Simulation summary

crystal & symmetry & system & functional & mean initial-state estimate of the Rh 3d5/2 binding energy [eV] & range of the initial-state estimates of Rh 3d5/2 over the sites [eV] \\
\hline
Rh2SiP2 & P63/mmc & element: Rh & r2SCAN, initial state alone & 307.37 & 0.00 \\
LaRh$_{2}$P$_{2}$ & P4/nmm, #129 & element: Rh & r2SCAN, initial state alone & 307.11 & 0.11 \\